DFT results

gaseous SiF2I, name: difluoroiodosilyl radical / PBE0-D3(BJ)//ωB97X-D3(BJ) (remark: not checked against measurements) / vertical IP: 9.34 eV / vertical EA: 1.86 eV / adiabatic electron affinity Eea: 2.76 eV / vertical detachment energy (VDE) of the anion: 3.40 eV
gaseous SnCl3(NH2), name: amidotrichlorotin / r²SCAN-D4//ωB97X-D3(BJ) (remark: not checked against measurements) / vertical IP: 10.33 eV / adiabatic IP: 9.52 eV / vertical EA: 0.73 eV / adiabatic electron affinity Eea: 2.16 eV / vertical detachment energy (VDE) of the anion: 3.49 eV
gaseous Si(iPr)Cl3, name: trichloro(isopropyl)silane / PBE0-D3(BJ)//ωB97X-D3(BJ) (remark: not checked against measurements) / vertical IP: 10.42 eV / adiabatic IP: 9.53 eV / vertical detachment energy (VDE) of the anion: 2.48 eV
gaseous SnMe2(NMe2), name: (dimethylamido)dimethyltin / ωB97M-V//ωB97X-D3(BJ) (remark: not checked against measurements) / vertical IP: 6.84 eV / adiabatic IP: 6.01 eV / vertical EA: 1.07 eV / adiabatic electron affinity Eea: 1.71 eV / vertical detachment energy (VDE) of the anion: 2.35 eV
gaseous GeH3(SH), name: (sulfanyl)germane / CCSD(T)//ωB97X-D3(BJ) (remark: not checked against measurements) / vertical IP: 9.74 eV / adiabatic IP: 9.47 eV
gaseous AsH2(CF3), name: (trifluoromethyl)arsine / B2GP-PLYP-D3(BJ)//ωB97X-D3(BJ) / vertical IP: 10.87 eV / adiabatic IP: 10.04 eV
gaseous AsH(NH2), name: amidohydridoarsenic / r²SCAN-D4//ωB97X-D3(BJ) (remark: not checked against measurements) / vertical IP: 7.71 eV / adiabatic IP: 7.51 eV / vertical EA: 0.17 eV / adiabatic electron affinity Eea: 0.69 eV / vertical detachment energy (VDE) of the anion: 0.99 eV
gaseous Ti(MeCp)Br3, name: tribromo(methylcyclopentadienyl)titanium / ωB97M-V//ωB97X-D3(BJ) (remark: not checked against measurements) / vertical IP: 9.25 eV / adiabatic IP: 8.89 eV / vertical EA: 2.09 eV / adiabatic electron affinity Eea: 2.58 eV / vertical detachment energy (VDE) of the anion: 2.83 eV
gaseous SiOClBr, name: bromochlorooxosilicon / r²SCAN-D4//ωB97X-D3(BJ) (remark: this method's mean absolute error is over its lab check's limit) / vertical IP: 10.71 eV
gaseous ZrEtCl3, name: trichloro(ethyl)zirconium / B2GP-PLYP-D3(BJ)//ωB97X-D3(BJ) (remark: not checked against measurements) / vertical IP: 9.75 eV / adiabatic IP: 8.92 eV / vertical EA: 0.52 eV / adiabatic electron affinity Eea: 1.10 eV / vertical detachment energy (VDE) of the anion: 1.70 eV
gaseous Ru(C2H4)(CO)3, name: tricarbonyl(ethylene)ruthenium / B2GP-PLYP-D3(BJ)//ωB97X-D3(BJ) (remark: not checked against measurements) / vertical IP: 8.39 eV / adiabatic IP: 7.60 eV / vertical EA: 0.92 eV / adiabatic electron affinity Eea: 1.72 eV / vertical detachment energy (VDE) of the anion: 2.40 eV
gaseous P(tBu), name: (tert-butyl)phosphorus / r²SCAN-D4//ωB97X-D3(BJ) (remark: not checked against measurements) / vertical IP: 8.75 eV / adiabatic ionization energy (rearranged cation): 6.99 eV / vertical EA: 0.69 eV / adiabatic electron affinity Eea: 0.80 eV / vertical detachment energy (VDE) of the anion: 0.80 eV
gaseous GeH2Br2, name: dibromogermane / B2GP-PLYP-D3(BJ)//ωB97X-D3(BJ) / vertical IP: 10.54 eV
gaseous NEt, name: ethylnitrene / B2GP-PLYP-D3(BJ)//ωB97X-D3(BJ) (remark: not checked against measurements) / vertical IP: 10.65 eV / adiabatic ionization energy (rearranged cation): 6.90 eV / vertical EA: 0.03 eV / vertical detachment energy (VDE) of the anion: 0.20 eV
gaseous GeOF, name: fluorooxogermanium / r²SCAN-D4//ωB97X-D3(BJ) (remark: not checked against measurements) / vertical IP: 11.15 eV / adiabatic IP: 10.39 eV / vertical EA: 2.93 eV / adiabatic electron affinity Eea: 3.14 eV / vertical detachment energy (VDE) of the anion: 3.33 eV
gaseous TiCl3(OSiH3), name: trichloro(siloxo)titanium / PBE0-D3(BJ)//ωB97X-D3(BJ) (remark: not checked against measurements) / vertical IP: 10.98 eV / vertical EA: 1.72 eV / adiabatic electron affinity Eea: 2.40 eV / vertical detachment energy (VDE) of the anion: 3.05 eV
gaseous TeF2, name: tellurium difluoride / ωB97M-V//ωB97X-D3(BJ) (remark: not checked against measurements) / vertical IP: 9.34 eV / adiabatic IP: 9.25 eV / vertical EA: 0.70 eV / vertical detachment energy (VDE) of the anion: 3.17 eV
gaseous MoCpCl(CO)2, name: dicarbonylchloro(cyclopentadienyl)molybdenum / PBE0-D3(BJ)//ωB97X-D3(BJ) (remark: not checked against measurements; a ground state's spin is unsure) / vertical IP: 7.43 eV / adiabatic IP: 7.11 eV / vertical EA: 1.89 eV / adiabatic electron affinity Eea: 2.20 eV
gaseous Se(CF3)2, name: bis(trifluoromethyl)selenium / ωB97M-V//ωB97X-D3(BJ) / vertical IP: 10.48 eV
gaseous BaI2, name: barium diiodide / B2GP-PLYP-D3(BJ)//ωB97X-D3(BJ) (remark: not checked against measurements) / vertical IP: 8.47 eV / adiabatic ionization energy (rearranged cation): 7.75 eV / adiabatic electron affinity Eea: 1.18 eV
gaseous MnOBr2, name: dibromooxomanganese / PBE0-D3(BJ)//ωB97X-D3(BJ) (remark: not checked against measurements) / vertical IP: 10.37 eV / adiabatic ionization energy (rearranged cation): 9.68 eV / vertical EA: 2.96 eV / adiabatic electron affinity Eea: 3.50 eV / vertical detachment energy (VDE) of the anion: 4.23 eV
gaseous HfCpCl3, name: trichloro(cyclopentadienyl)hafnium / B2GP-PLYP-D3(BJ)//ωB97X-D3(BJ) (remark: not checked against measurements) / vertical IP: 9.80 eV / adiabatic IP: 9.34 eV / vertical EA: 0.17 eV / adiabatic electron affinity Eea: 0.61 eV / vertical detachment energy (VDE) of the anion: 1.05 eV
gaseous GeHCl2, name: dichlorogermyl radical / ωB97M-V//ωB97X-D3(BJ) (remark: not checked against measurements) / vertical IP: 9.27 eV / adiabatic IP: 8.16 eV / vertical EA: 2.14 eV / adiabatic electron affinity Eea: 3.05 eV / vertical detachment energy (VDE) of the anion: 3.63 eV
gaseous HfOF, name: fluorooxohafnium / CCSD(T)//ωB97X-D3(BJ) (remark: not checked against measurements) / vertical IP: 7.80 eV / adiabatic IP: 7.74 eV / vertical EA: 1.97 eV / adiabatic electron affinity Eea: 2.03 eV / vertical detachment energy (VDE) of the anion: 2.07 eV